ωB97M-V/C-PCM//B3LYP-D4 predicts that the aqueous cleavage of the Si-Cl bond of Si(OSiH3)3-Cl (a cluster model of SiO2 with leftover Cl) by water (helped by HF) (3 further explicit waters, etchant at 1 mol/L, an alternative to the lowest path found, direct path with no adduct) (remark: this method missed its lab check) has a Gibbs free energy of activation ΔG‡ at 25 °C for the greatest climb from the reactants or any previously reached minimum of 64.8 kJ/mol.
LC-ωPBE-D3(BJ)/SMD//B3LYP-D4 predicts that the aqueous cleavage of the Si-O bond of Si(OSiH3)(OH)2-OSiH3 (a cluster model of SiO2) by water (helped by acetic acid) (3 further explicit waters, etchant at 1 mol/L, associative path) (remark: this method missed its lab check) has a Gibbs free energy of activation ΔG‡ at 25 °C for the greatest climb from the reactants or any previously reached minimum of 77.9 kJ/mol and a log10 of the pseudo-first-order Eyring rate constant per bond in s⁻¹ at 25 °C and 1 mol/L etchant of -0.9.
r2SCAN-D4/SMD//B3LYP-D4 predicts that the aqueous oxidation of the Si-Si bond of Si(SiH3)F2-SiH3 (a cluster model of silicon) by HO2⁻ (3 further explicit waters, etchant at 1 mol/L, multistep oxidation) (remark: this method missed its lab check) has a Gibbs free energy of activation ΔG‡ at 25 °C for the greatest climb from the reactants or any previously reached minimum of 20.9 kJ/mol and a log10 of the pseudo-first-order Eyring rate constant per bond in s⁻¹ at 25 °C and 1 mol/L etchant of 9.1.
ωB97M-V/SMD//B3LYP-D4 gives the aqueous cleavage of the Ge-O bond of GeH(GeH3)2-OH (a cluster model of germanium) by F⁻ (3 further explicit waters, etchant at 1 mol/L, associative path) (remark: this method missed its lab check; rough, as its top isn't a saddle) a Gibbs free energy of activation ΔG‡ at 25 °C for the greatest climb from the reactants or any previously reached minimum of 86.2 kJ/mol, a log10 of the pseudo-first-order Eyring rate constant per bond in s⁻¹ at 25 °C and 1 mol/L etchant of -2.3 and a per-bond log_10(k_TST/L mol⁻¹ s⁻¹) at 25 °C in the dilute limit of -2.3.
ωB97M-V/C-PCM//B3LYP-D4 predicts that Si–N acid hydrolysis with H₃O⁺(aq) at Si(OH)₂-NH in cyclo-Si(OH)₂NH(SiH₂NH)₃ (Si3N4 cluster model) (3 further explicit waters, etchant at 1 mol/L, an alternative to the lowest path found, associative path) (remark: this method missed its lab check; ωB97M-V's Si-N barriers are far below those from measured etch rates) has a Gibbs free energy of activation ΔG‡ at 25 °C for the greatest climb from the reactants or any previously reached minimum of 44.0 kJ/mol.
PBE0-D3(BJ)/SMD//B3LYP-D4 gives the cleavage of the Ge–O bond by HF in water for the GeCl₃-OGeH₃ cluster model of GeO₂ (3 further explicit waters, etchant at 1 mol/L, associative path) (remark: this method missed its lab check) a Gibbs free energy of activation ΔG‡ at 25 °C for the greatest climb from the reactants or any previously reached minimum of 47.5 kJ/mol and a log10 of the pseudo-first-order Eyring rate constant per bond in s⁻¹ at 25 °C and 1 mol/L etchant of 4.5.
PBE0-D3(BJ)/SMD//B3LYP-D4 gives the reaction of the HF₂⁻ anion with Ge(SiH₃)(OH)₂–SiH₃ (model compound for SiGe) that cleaves the Ge–Si linkage in water (no further explicit waters, etchant at 1 mol/L, associative path) (remark: this method missed its lab check; with so few waters the separated reactants lie too high, so the etchant seems too reactive; ωB97M-V's barriers for Ge and SiGe are far above those from measured etch rates) a Gibbs free energy of activation ΔG‡ at 25 °C for the greatest climb from the reactants or any previously reached minimum of 120.0 kJ/mol and a log10 of the pseudo-first-order Eyring rate constant per bond in s⁻¹ at 25 °C and 1 mol/L etchant of -8.2.
LC-ωPBE-D3(BJ)/SMD//B3LYP-D4 predicts that the aqueous cleavage of the Si-Br bond of Si(SiH3)3-Br (a cluster model of silicon after a halogen's etch) by HO2⁻ (keeping its O-O bond) (3 further explicit waters, etchant at 1 mol/L, an alternative to the lowest path found, associative path) (remark: this method missed its lab check; rough, as a constrained structure stands in for a saddle) has a Gibbs free energy of activation ΔG‡ at 25 °C for the greatest climb from the reactants or any previously reached minimum of 35.4 kJ/mol.